| crystal | system | theory | remark | result |
|---|---|---|---|---|
| ClF3/Ge(100)-p(2×2), clean surface with buckled dimers | coverage 0.78 per nm², reacted: split into Cl (on Ge) and 3 × F (on Ge), 3 Cl-F bonds opened | r²SCAN+rVV10 | - | total Bader charge of the atoms originally in the adsorbate -2.65 e; ΔE_vac on adsorption 1.05 eV |
| CF(ads) on Si0.5Ge0.5(100)-(2×1)-H, with two H per dimer, one on each atom | coverage 0.82 per nm², reacted: CHF (with H from the surface, on Ge and Si) | r²SCAN+rVV10 | one random arrangement of the alloy | total Bader charge of the atoms originally in the adsorbate -1.12 e; ΔE_vac on adsorption 0.13 eV; absolute value of the Hirshfeld magnetic moment on the adsorbate 0.05 μ_B |
| HF on clean monoclinic ZrO2(001) | coverage 0.93 per nm², reacted: split into F (on Zr) and H (on O), 1 F-H bond opened | r²SCAN+rVV10 | the surface is metastable, as it has a lower form | total Bader charge of the atoms originally in the adsorbate -0.11 e; ΔE_vac on adsorption 0.26 eV |
| clean RuAl(110) with adsorbed Si2H6 | coverage 1.00 per nm², reacted: split into 2 × SiH (on Ru) and 4 × H (on Ru), 4 Si-H and 1 Si-Si bonds opened | r²SCAN+rVV10 | some Bader basins are ill defined | total Bader charge of the atoms originally in the adsorbate -0.55 e |
| Al(111) with adsorbed O2 and no other surface species or termination layer | coverage 0.91 per nm², reacted: split into 2 × O (on Al), 1 O-O bond opened | r²SCAN+rVV10 | some Bader basins are ill defined | total Bader charge of the atoms originally in the adsorbate -3.64 e |
| Pt(111) with adsorbed SiH2Cl2 and no other surface species or termination layer | coverage 0.94 per nm², reacted: split into SiCl2 (on Pt) and 2 × H (on Pt), 2 Si-H bonds opened | r²SCAN+rVV10 | - | total Bader charge of the atoms originally in the adsorbate 0.96 e; work function change upon adsorption -0.14 eV |
| Rh(111) with adsorbed SiH3Cl and no other surface species or termination layer | coverage 1.01 per nm², reacted: split into SiCl (on Rh) and 3 × H (on Rh), 3 Si-H bonds opened | r²SCAN+rVV10 | - | total Bader charge of the atoms originally in the adsorbate 0.49 e; work function change upon adsorption 0.00 eV |
| W(110) with adsorbed Br2 and no other surface species or termination layer | coverage 0.88 per nm², reacted: split into 2 × Br (on W), 1 Br-Br bond opened | r²SCAN+rVV10 | - | total Bader charge of the atoms originally in the adsorbate -1.08 e; work function change upon adsorption -0.39 eV |